DFT results

[r2SCAN+rVV10//rev-vdW-DF2] elementary step HCOOH* → HCOO* + H* on CO-covered Mo(321) with 9.0 preadsorbed CO per nm², A = 1.11 nm² (remark: the same calculation in rev-vdW-DF2 missed its lab check on clean surfaces' barriers; the layer has a lower arrangement that the search missed; the search may have missed a lower arrangement of the layer; any barrier to entering the layer is left out): ETS relative to the gas-phase reactant = -0.58 eV